Relaxed structures from a DFT study of these cases:
- an O vacancy with added H near the interface of orthorhombic Hf0.5Zr0.5O2(100) on amorphous SiO2
- an O vacancy near the interface of orthorhombic Hf0.5Zr0.5O2(100) on amorphous SiO2

They can include metastable forms and reference structures, such as a clean host or a free molecule. Learned potentials proposed many of the starting structures, and made any amorphous part.

A periodic cell (HHf25O173Si37Zr25, net moment 1 μB), relaxed in HSE06:
261
Lattice="11.3069 0 0 0.0483 11.343 0 0 0 25.8547" pbc="T T T"
O 9.692 7.971 0.022
O 11.207 10.24 0.059
O 6.748 1.052 0.186
O 2.886 5.991 0.158
O 4.956 7.639 0.238
O 9.316 1.877 0.29
O 0.352 6.773 0.321
O 7.27 8.838 0.257
O 4.905 4.126 0.407
O 2.456 10.914 0.385
Zr 2.411 1.82 0.964
Zr 9.119 4.112 0.957
Hf 1.1 4.968 0.967
Hf 3.56 9.283 1.066
Zr 11.294 8.579 1.211
Zr 4.646 5.83 1.302
Zr 6.834 10.676 1.293
Hf 10.462 0.589 1.445
Hf 5.911 2.773 1.367
Hf 8.226 7.385 1.403
O 4.24 1.608 1.794
O 10.913 3.701 1.85
O 8.791 10.739 1.757
O 6.589 6.197 1.873
O 1.859 8.452 1.894
O 7.685 3.315 2.43
O 5.313 10.079 2.411
O 0.928 1.077 2.467
O 2.014 3.39 2.452
O 3.188 5.575 2.648
O 8.885 5.6 2.588
O 9.901 7.918 2.565
O 4.152 7.904 2.663
O 11.025 10.219 2.701
O 6.472 1.01 2.755
O 0.701 6.146 2.933
O 5.287 4.047 2.997
O 7.484 8.692 2.954
O 3.012 10.738 3.039
O 9.792 1.621 3.107
Zr 4.588 0.501 3.623
Zr 0.253 2.835 3.623
Zr 2.417 7.32 3.622
Zr 7.057 5.107 3.651
Zr 9.266 9.68 3.73
Hf 7.95 1.801 4.023
Hf 3.422 4.073 4.015
Hf 10.304 6.289 4.019
Hf 5.649 8.582 3.962
Hf 1.254 10.869 3.994
O 3.521 1.989 4.476
O 10.349 4.235 4.521
O 5.84 6.531 4.474
O 1.256 8.789 4.509
O 8.114 11.094 4.54
O 0.512 1.273 5.038
O 7.299 3.547 5.043
O 5.071 10.334 5.031
O 2.76 5.81 5.114
O 9.575 8.081 5.055
O 1.685 3.542 5.233
O 8.478 5.81 5.219
O 6.203 1.277 5.348
O 3.954 8.074 5.263
O 10.718 10.366 5.29
O 4.691 4.266 5.702
O 0.196 6.528 5.707
O 6.981 8.817 5.656
O 2.484 11.091 5.716
O 9.182 2.017 5.752
Zr 2.304 1.795 6.291
Zr 9.113 4.07 6.294
Zr 4.582 6.343 6.283
Zr 0.073 8.613 6.284
Zr 6.861 10.865 6.282
Hf 10.367 0.623 6.623
Hf 5.838 2.878 6.642
Hf 8.126 7.411 6.591
Hf 3.65 9.674 6.611
Hf 1.369 5.134 6.658
O 6.428 6.237 7.112
O 1.924 8.572 7.131
O 4.128 1.745 7.194
O 10.95 3.998 7.167
O 8.667 10.861 7.212
O 0.826 1.126 7.606
O 9.886 7.948 7.639
O 7.607 3.431 7.674
O 3.153 5.663 7.682
O 5.405 10.237 7.658
O 8.774 5.673 7.84
O 11.018 10.215 7.846
O 1.99 3.403 7.943
O 4.274 7.986 7.86
O 6.506 1.155 7.982
O 0.76 6.288 8.325
O 7.518 8.582 8.29
O 9.765 1.816 8.415
O 5.245 3.954 8.408
O 3.069 10.829 8.37
Zr 6.95 5.213 8.92
Zr 2.507 7.431 8.876
Zr 9.212 9.711 8.898
Zr 4.726 0.628 8.971
Zr 0.169 2.914 8.959
Hf 1.219 10.833 9.15
Hf 10.213 6.364 9.203
Hf 7.895 1.925 9.264
Hf 3.441 4.038 9.347
Hf 5.708 8.716 9.281
O 5.714 6.631 9.677
O 1.254 8.79 9.652
O 10.367 4.362 9.846
O 8.384 0.028 10.002
O 3.546 1.971 9.996
O 0.579 1.217 10.128
O 2.75 5.821 10.244
O 9.632 8.123 10.216
O 7.365 3.647 10.349
O 5.171 10.472 10.266
O 8.353 5.978 10.393
O 10.736 10.333 10.373
O 3.903 8.212 10.53
O 6.232 1.441 10.632
O 1.636 3.531 10.639
O 7.135 9.054 10.848
O 4.727 4.336 11.028
O 0.088 6.589 10.986
H 9.298 2.236 11.05
O 2.277 10.884 11.102
Zr 4.464 6.425 11.435
Zr 0.164 8.649 11.436
Zr 2.179 1.569 11.516
Hf 10.051 0.408 11.626
Zr 8.986 4.298 11.622
Zr 6.772 10.999 11.699
Hf 1.226 5.25 11.845
Hf 8.256 7.585 11.798
Hf 5.964 3.084 12.115
O 6.383 6.488 12.158
O 1.845 8.299 12.306
Hf 3.378 9.548 12.31
O 10.852 3.987 12.54
O 8.431 0.006 12.589
O 0.267 1.513 12.601
O 3.002 5.847 12.808
O 9.899 8.243 12.856
O 10.947 10.388 12.942
O 3.46 1.017 12.971
O 6.087 1.325 13.147
O 8.765 5.946 13.058
O 4.597 7.838 13.144
O 5.187 10.455 13.082
O 1.89 3.294 13.282
O 7.381 3.987 13.296
Si 0.284 2.882 13.435
O 7.265 8.477 13.413
O 4.531 3.448 13.549
Si 6.106 7.408 13.533
Si 4.794 0.562 13.784
O 0.803 5.871 13.755
Si 10.337 9.318 14.011
Si 7.774 5.325 14.197
O 2.73 9.907 14.178
Si 2.278 6.156 14.299
Si 3.177 3.542 14.375
O 6.491 6.262 14.646
O 0.319 8.772 14.795
O 11.043 2.681 14.888
O 9.207 9.604 15.133
O 2.904 4.927 15.151
O 2.533 7.474 15.168
Si 1.889 8.965 15.163
O 4.766 0.711 15.41
O 2.878 2.397 15.484
O 8.626 5.075 15.541
O 0.378 0.307 15.997
Si 11.067 1.772 16.218
Si 4.114 1.867 16.373
O 5.074 3.179 16.546
O 9.546 7.383 16.497
O 9.516 1.577 16.62
Si 9.229 8.969 16.641
O 1.798 9.559 16.689
Si 9.404 5.801 16.769
O 10.787 5.007 17.051
Si 0.572 10.503 17.155
O 0.545 2.641 17.328
O 7.505 3.079 17.341
O 7.805 9.167 17.443
O 10.467 9.711 17.393
Si 6.049 3.597 17.765
O 3.684 1.423 17.876
Si 8.703 2.17 17.877
Si 11.078 3.818 18.128
O 6.116 5.171 18.16
O 8.659 5.596 18.171
O 0.887 11.322 18.518
O 8.084 0.944 18.707
O 9.738 3.096 18.719
Si 7.085 8.928 18.907
Si 7.341 5.824 19.036
O 5.558 2.768 19.059
O 5.47 9.069 19.191
Si 4.253 1.863 19.347
O 0.66 4.339 19.341
O 7.312 7.396 19.315
O 1.287 6.895 19.697
O 7.796 9.964 19.922
Si 8.459 0.063 20.001
Si 0.327 10.937 19.985
O 4.706 0.547 20.139
O 0.562 9.361 20.073
O 10.081 11.238 20.096
O 3.293 2.665 20.392
Si 1.163 5.434 20.381
O 3.091 8.715 20.419
O 7.455 5.072 20.451
Si 1.555 8.227 20.579
Si 4.695 8.795 20.612
O 2.628 5.089 20.93
O 0.992 0.413 21.16
O 5.074 4.351 21.249
O 8.007 0.881 21.292
Si 3.559 3.898 21.445
O 5.205 7.452 21.362
Si 4.687 0.17 21.717
Si 6.579 4.613 21.723
O 0.186 5.523 21.672
O 5.059 9.944 21.697
O 1.068 7.939 22.1
O 7.226 3.252 22.279
O 3.265 0.429 22.379
Si 7.245 1.657 22.446
O 5.754 1.052 22.545
Si 1.692 0.635 22.581
Si 0.457 6.621 22.839
O 6.502 5.77 22.854
Si 5.472 7.023 22.903
O 3.34 3.653 23.036
O 1.377 2.106 23.176
O 4.097 6.68 23.659
O 10.408 6.761 23.697
O 1.244 10.897 23.692
O 8.085 1.389 23.805
O 6.175 8.22 23.759
O 1.624 6.216 23.861
Si 2.489 2.832 24.148
Si 2.837 6.936 24.673
O 3.297 1.725 24.982
O 2.678 8.462 25.176
Si 7.934 1.892 25.305
Si 10.2 6.433 25.286
Si 5.887 8.67 25.265
Si 1.147 11.078 25.278
O 1.862 3.563 25.509
O 10.69 4.792 25.546
O 7.447 3.393 25.659
O 5.218 10.092 25.653
O 0.591 1.199 25.798
O 8.651 5.885 25.832

A periodic cell (HHf25O173Si37Zr25, charge -1), relaxed in HSE06:
261
Lattice="11.3069 0 0 0.0483 11.343 0 0 0 25.8547" pbc="T T T"
O 9.694 7.969 0.025
O 11.211 10.234 0.056
O 6.748 1.048 0.169
O 2.887 5.989 0.15
O 4.956 7.638 0.243
O 9.316 1.858 0.256
O 0.356 6.773 0.316
O 7.271 8.837 0.262
O 4.914 4.131 0.397
O 2.458 10.916 0.38
Zr 2.412 1.821 0.962
Zr 9.117 4.108 0.951
Hf 1.102 4.966 0.967
Hf 3.563 9.296 1.087
Zr 11.297 8.577 1.216
Zr 4.648 5.828 1.305
Zr 6.838 10.681 1.294
Hf 10.46 0.589 1.44
Hf 5.914 2.771 1.358
Hf 8.228 7.384 1.411
O 8.793 10.736 1.75
O 4.243 1.608 1.783
O 10.911 3.695 1.836
O 6.59 6.198 1.871
O 1.862 8.448 1.892
O 7.686 3.314 2.418
O 2.014 3.393 2.434
O 5.321 10.075 2.413
O 0.93 1.078 2.458
O 3.187 5.575 2.644
O 8.886 5.6 2.586
O 9.905 7.917 2.57
O 6.472 1.012 2.743
O 4.152 7.905 2.672
O 11.025 10.22 2.697
O 0.7 6.141 2.929
O 5.289 4.048 2.986
O 7.489 8.683 2.96
O 3.016 10.733 3.022
O 9.788 1.621 3.092
Zr 4.595 0.499 3.626
Zr 0.253 2.838 3.619
Zr 2.42 7.319 3.632
Zr 7.06 5.108 3.656
Zr 9.27 9.679 3.742
Hf 7.95 1.799 4.025
Hf 3.427 4.074 4.014
Hf 10.305 6.29 4.029
Hf 5.654 8.581 3.976
Hf 1.258 10.87 3.993
O 3.52 1.99 4.458
O 10.342 4.235 4.51
O 5.842 6.525 4.475
O 1.262 8.791 4.504
O 8.109 11.091 4.53
O 0.513 1.275 5.024
O 7.297 3.547 5.04
O 5.07 10.335 5.028
O 2.767 5.81 5.111
O 9.574 8.084 5.064
O 1.679 3.548 5.204
O 8.481 5.811 5.227
O 6.202 1.277 5.335
O 3.959 8.072 5.271
O 10.727 10.364 5.282
O 9.184 2.018 5.736
O 4.689 4.259 5.702
O 0.204 6.533 5.701
O 6.975 8.809 5.664
O 2.485 11.088 5.706
Zr 2.302 1.804 6.286
Zr 9.109 4.069 6.303
Zr 4.581 6.343 6.296
Zr 0.082 8.622 6.294
Zr 6.851 10.868 6.299
Hf 10.368 0.623 6.627
Hf 8.128 7.415 6.616
Hf 3.64 9.675 6.629
Hf 5.84 2.87 6.651
Hf 1.377 5.134 6.654
O 10.946 4.006 7.15
O 6.429 6.228 7.123
O 1.926 8.546 7.13
O 4.128 1.74 7.178
O 8.675 10.842 7.188
O 0.827 1.144 7.593
O 9.906 7.942 7.646
O 7.612 3.426 7.685
O 3.155 5.663 7.681
O 5.398 10.228 7.651
O 11.04 10.224 7.848
O 2.007 3.398 7.876
O 8.761 5.683 7.858
O 4.272 7.975 7.868
O 6.496 1.147 7.963
O 0.764 6.254 8.335
O 7.527 8.585 8.304
O 9.757 1.778 8.376
O 5.26 3.948 8.418
O 3.056 10.826 8.372
Zr 0.192 2.894 8.931
Zr 6.941 5.203 8.936
Zr 2.509 7.421 8.904
Zr 9.245 9.724 8.9
Zr 4.7 0.66 8.992
Hf 10.231 6.369 9.213
Hf 1.228 10.848 9.221
Hf 7.908 1.902 9.265
Hf 5.704 8.711 9.284
Hf 3.422 4.034 9.353
O 5.733 6.622 9.681
O 1.232 8.765 9.659
O 10.245 4.309 9.808
O 3.518 1.996 9.989
O 8.36 11.321 9.97
O 0.581 1.248 10.109
O 9.611 8.124 10.219
O 5.153 10.471 10.241
O 2.769 5.823 10.255
O 7.415 3.62 10.416
O 8.399 5.964 10.432
O 10.723 10.342 10.388
O 1.562 3.573 10.483
O 3.899 8.216 10.536
O 6.198 1.447 10.603
H 9.256 2.175 10.878
O 7.056 8.995 10.895
O 4.706 4.332 11.034
O 0.045 6.505 11.014
O 2.247 10.897 11.13
Zr 0.141 8.616 11.447
Zr 4.449 6.44 11.46
Zr 2.089 1.7 11.618
Zr 9.05 4.307 11.563
Hf 9.977 0.408 11.69
Zr 6.715 10.985 11.673
Hf 8.231 7.588 11.82
Hf 1.262 5.152 11.943
Hf 5.897 3.068 12.136
O 6.387 6.45 12.16
O 1.824 8.315 12.312
Hf 3.325 9.597 12.329
O 10.882 3.992 12.432
O 0.262 1.483 12.566
O 8.425 11.148 12.57
O 3.009 5.928 12.837
O 3.489 0.997 12.942
O 9.89 8.194 12.879
O 10.931 10.351 12.946
O 2.177 3.38 12.96
O 8.791 5.854 13.01
O 6.104 1.282 13.122
O 5.177 10.423 13.092
O 7.396 3.924 13.212
O 4.621 7.819 13.175
Si 10.559 2.595 13.311
O 7.296 8.374 13.491
O 4.666 3.465 13.641
Si 6.107 7.335 13.559
Si 4.8 0.545 13.777
O 0.797 5.889 13.789
Si 10.322 9.294 14.015
Si 3.174 3.544 14.249
Si 7.788 5.235 14.153
O 2.702 9.903 14.21
Si 2.271 6.159 14.336
O 6.499 6.143 14.628
O 11.229 2.733 14.785
O 0.294 8.761 14.826
O 2.912 4.899 15.114
O 9.184 9.605 15.122
O 2.512 7.474 15.227
Si 1.862 8.963 15.2
O 4.774 0.714 15.402
O 2.884 2.399 15.382
O 8.661 5.029 15.498
O 0.367 0.334 15.981
Si 11.139 1.853 16.112
Si 4.088 1.895 16.315
O 9.565 1.703 16.507
O 5.076 3.178 16.544
O 9.513 7.379 16.474
Si 9.202 8.967 16.621
Si 9.402 5.791 16.732
O 1.751 9.582 16.719
O 10.801 5.044 17.05
Si 0.52 10.544 17.144
O 0.597 2.685 17.275
O 7.51 3.059 17.363
O 7.772 9.159 17.416
O 10.421 9.731 17.385
O 3.635 1.461 17.829
Si 8.765 2.181 17.814
Si 6.047 3.568 17.766
Si 11.118 3.832 18.09
O 8.633 5.58 18.124
O 6.101 5.142 18.178
O 0.74 0.033 18.516
O 8.232 0.894 18.62
O 9.782 3.102 18.686
Si 7.07 8.922 18.882
Si 7.338 5.815 19.016
O 5.554 2.723 19.053
O 5.457 9.052 19.175
Si 4.214 1.858 19.305
O 0.684 4.344 19.324
O 7.311 7.391 19.291
O 1.302 6.896 19.69
O 7.768 9.979 19.888
Si 8.471 0.059 19.971
O 0.603 9.37 20.025
Si 0.312 10.938 19.992
O 4.619 0.519 20.094
O 10.066 11.166 20.228
O 3.288 2.675 20.376
O 7.468 5.088 20.446
Si 1.175 5.434 20.372
O 3.101 8.709 20.441
Si 1.562 8.229 20.569
Si 4.705 8.796 20.609
O 2.637 5.098 20.934
O 1.009 0.413 21.15
O 7.955 0.938 21.201
O 5.082 4.355 21.236
Si 3.568 3.899 21.433
O 5.222 7.46 21.366
Si 4.668 0.175 21.678
Si 6.585 4.629 21.712
O 0.194 5.527 21.662
O 5.084 9.958 21.675
O 1.04 7.955 22.082
O 7.236 3.276 22.28
O 3.265 0.407 22.388
Si 7.229 1.677 22.403
O 5.729 1.092 22.478
Si 1.694 0.63 22.579
Si 0.455 6.63 22.829
O 6.505 5.779 22.851
Si 5.477 7.031 22.907
O 3.35 3.647 23.024
O 1.384 2.105 23.169
O 4.101 6.687 23.658
O 10.408 6.76 23.694
O 1.235 10.897 23.689
O 8.055 1.376 23.768
O 1.629 6.239 23.847
O 6.177 8.227 23.765
Si 2.496 2.832 24.142
Si 2.84 6.947 24.675
O 3.303 1.727 24.976
O 2.684 8.47 25.179
Si 7.931 1.883 25.275
Si 10.202 6.432 25.286
Si 5.885 8.671 25.274
Si 1.148 11.076 25.277
O 1.864 3.566 25.497
O 10.691 4.792 25.539
O 7.454 3.385 25.638
O 5.217 10.094 25.659
O 0.593 1.198 25.791
O 8.653 5.884 25.831

A periodic cell (Hf25O174Si37Zr25), relaxed in r2SCAN:
261
Lattice="11.3069 0 0 0.0483 11.343 0 0 0 25.8547" pbc="T T T"
O 9.683 7.997 0.002
O 11.182 10.279 0.031
O 6.727 1.073 0.158
O 2.872 6.013 0.161
O 4.941 7.656 0.224
O 7.26 8.845 0.25
O 9.303 1.888 0.282
O 0.34 6.786 0.313
O 4.871 4.119 0.401
O 2.442 10.925 0.37
Zr 9.11 4.128 0.944
Hf 1.089 4.978 0.942
Zr 2.419 1.849 0.952
Hf 3.553 9.306 1.056
Zr 11.293 8.613 1.186
Zr 4.643 5.845 1.294
Zr 6.832 10.699 1.271
Hf 10.463 0.619 1.436
Hf 5.909 2.783 1.359
Hf 8.229 7.405 1.397
O 8.798 10.745 1.736
O 4.251 1.598 1.773
O 10.915 3.69 1.822
O 6.596 6.2 1.851
O 1.861 8.449 1.876
O 7.689 3.326 2.428
O 2.027 3.421 2.437
O 5.318 10.091 2.402
O 0.938 1.097 2.459
O 8.898 5.616 2.579
O 9.912 7.933 2.556
O 6.484 1.029 2.744
O 3.21 5.593 2.666
O 4.161 7.924 2.655
O 11.039 10.243 2.684
O 0.702 6.129 2.931
O 5.289 4.034 3.003
O 7.484 8.683 2.961
O 3.01 10.729 3.025
O 9.787 1.625 3.109
Zr 4.597 0.516 3.62
Zr 0.263 2.862 3.618
Zr 2.424 7.337 3.62
Zr 7.062 5.124 3.65
Zr 9.271 9.706 3.722
Hf 7.949 1.823 4.02
Hf 3.43 4.088 4.022
Hf 10.309 6.309 4.013
Hf 5.65 8.599 3.96
Hf 1.258 10.893 3.982
O 3.493 1.996 4.452
O 10.331 4.247 4.511
O 5.821 6.539 4.462
O 1.242 8.803 4.494
O 8.091 11.109 4.522
O 0.509 1.293 5.034
O 5.067 10.347 5.032
O 7.297 3.567 5.062
O 2.755 5.824 5.128
O 9.573 8.101 5.055
O 1.68 3.566 5.234
O 8.472 5.84 5.218
O 6.183 1.306 5.336
O 3.944 8.093 5.26
O 10.716 10.394 5.273
O 4.686 4.261 5.717
O 0.187 6.529 5.717
O 6.964 8.819 5.671
O 2.476 11.091 5.716
O 9.168 2.024 5.76
Zr 2.311 1.812 6.292
Zr 9.11 4.094 6.303
Zr 4.577 6.358 6.287
Zr 0.079 8.642 6.274
Zr 6.857 10.9 6.292
Hf 10.37 0.645 6.614
Hf 8.127 7.437 6.592
Hf 3.656 9.691 6.615
Hf 5.863 2.889 6.668
Hf 1.369 5.146 6.663
O 6.435 6.239 7.105
O 1.933 8.566 7.127
O 4.143 1.746 7.185
O 10.955 3.983 7.164
O 8.685 10.844 7.171
O 0.83 1.141 7.606
O 9.895 7.967 7.645
O 7.629 3.445 7.727
O 3.152 5.668 7.703
O 5.409 10.247 7.665
O 8.786 5.702 7.846
O 11.042 10.23 7.832
O 1.998 3.405 7.944
O 4.285 7.993 7.866
O 6.535 1.172 7.986
O 0.756 6.278 8.347
O 7.516 8.575 8.327
O 9.769 1.764 8.429
O 5.242 3.963 8.428
O 3.067 10.827 8.379
Zr 6.946 5.237 8.92
Zr 2.511 7.45 8.888
Zr 9.22 9.756 8.893
Zr 4.751 0.657 8.974
Zr 0.18 2.902 8.961
Hf 10.214 6.443 9.186
Hf 1.221 10.845 9.151
Hf 5.705 8.724 9.296
Hf 7.936 1.947 9.36
Hf 3.426 4.06 9.357
O 5.696 6.627 9.685
O 1.21 8.786 9.65
O 10.308 4.376 9.823
O 3.529 1.986 9.993
O 8.283 11.295 9.973
O 0.631 1.231 10.122
O 9.61 8.177 10.24
O 2.728 5.845 10.269
O 5.156 10.481 10.268
O 7.303 3.725 10.424
O 8.413 6.002 10.408
O 10.716 10.403 10.371
O 3.896 8.226 10.55
O 6.19 1.477 10.644
O 1.603 3.566 10.638
O 7.028 8.971 10.945
O 11.314 6.57 11.025
O 4.662 4.317 11.061
O 2.261 10.855 11.131
O 9.168 2.229 11.154
Zr 2.184 1.573 11.528
Zr 9.047 4.306 11.507
Zr 4.459 6.427 11.461
Zr 0.147 8.692 11.457
Hf 10.008 0.438 11.679
Zr 6.753 10.983 11.695
Hf 8.247 7.586 11.844
Hf 1.237 5.291 11.865
Hf 5.911 3.069 12.126
O 6.394 6.408 12.163
O 1.844 8.248 12.295
Hf 3.368 9.534 12.317
O 10.872 4.017 12.525
O 0.276 1.505 12.627
O 8.48 11.133 12.604
O 3.013 5.832 12.852
O 9.899 8.215 12.893
O 3.483 1.006 12.975
O 8.788 5.839 13.007
O 10.992 10.359 12.958
O 5.182 10.408 13.107
O 6.098 1.292 13.157
O 7.456 3.839 13.244
O 4.624 7.776 13.193
O 1.9 3.299 13.28
Si 0.285 2.898 13.426
O 7.301 8.325 13.536
O 4.539 3.443 13.593
Si 6.117 7.275 13.578
Si 4.804 0.524 13.799
O 0.8 5.879 13.79
Si 10.346 9.31 14.03
Si 7.82 5.185 14.16
O 2.711 9.888 14.179
Si 2.279 6.145 14.341
Si 3.166 3.529 14.4
O 6.498 6.06 14.628
O 0.314 8.74 14.829
O 11.042 2.711 14.883
O 9.212 9.63 15.139
O 2.889 4.905 15.194
O 2.546 7.466 15.206
Si 1.885 8.952 15.187
O 4.762 0.683 15.425
O 2.858 2.363 15.486
O 8.701 4.998 15.497
O 0.368 0.303 15.973
Si 11.07 1.777 16.202
Si 4.098 1.842 16.381
O 5.053 3.163 16.547
O 9.523 7.37 16.451
O 9.516 1.582 16.602
Si 9.222 8.962 16.632
Si 9.418 5.783 16.734
O 1.8 9.568 16.705
O 10.814 5.024 17.058
Si 0.559 10.509 17.149
O 0.553 2.638 17.319
O 7.498 3.082 17.321
O 7.796 9.162 17.429
O 10.462 9.697 17.398
Si 6.039 3.588 17.758
O 3.67 1.405 17.887
Si 8.701 2.175 17.861
Si 11.091 3.818 18.123
O 8.638 5.581 18.119
O 6.097 5.164 18.156
O 0.818 0.005 18.502
O 8.079 0.943 18.685
O 9.738 3.102 18.706
Si 7.083 8.924 18.897
Si 7.339 5.817 19.012
O 5.566 2.749 19.056
O 5.469 9.07 19.183
O 0.674 4.333 19.34
O 7.315 7.389 19.3
Si 4.255 1.853 19.353
O 1.286 6.909 19.688
O 7.8 9.959 19.911
Si 8.45 0.066 19.986
Si 0.322 10.959 19.974
O 4.712 0.536 20.144
O 0.564 9.382 20.067
O 10.074 11.255 20.1
O 3.296 2.666 20.397
O 7.476 5.067 20.43
Si 1.167 5.443 20.372
O 3.092 8.737 20.417
Si 1.556 8.243 20.572
Si 4.7 8.799 20.61
O 2.634 5.107 20.928
O 1.001 0.448 21.133
O 5.083 4.373 21.202
O 7.976 0.884 21.27
O 5.203 7.444 21.348
Si 3.573 3.915 21.432
Si 4.693 0.163 21.726
Si 6.585 4.62 21.7
O 0.182 5.532 21.66
O 5.08 9.938 21.704
O 1.076 7.949 22.097
O 7.22 3.259 22.267
O 3.265 0.412 22.378
Si 7.236 1.663 22.437
Si 1.695 0.659 22.561
O 5.743 1.062 22.561
O 6.503 5.77 22.842
Si 0.455 6.629 22.829
Si 5.468 7.021 22.893
O 3.384 3.679 23.03
O 1.401 2.142 23.145
O 4.089 6.679 23.65
O 10.402 6.783 23.68
O 6.174 8.22 23.747
O 1.22 10.931 23.671
O 8.094 1.4 23.789
O 1.615 6.208 23.857
Si 2.512 2.857 24.129
Si 2.826 6.947 24.663
O 3.309 1.737 24.962
O 2.658 8.478 25.155
Si 5.878 8.682 25.25
Si 7.925 1.91 25.286
Si 10.19 6.452 25.268
Si 1.134 11.11 25.26
O 1.871 3.593 25.481
O 10.684 4.803 25.517
O 7.433 3.413 25.639
O 5.206 10.109 25.627
O 0.589 1.236 25.783
O 8.639 5.907 25.812
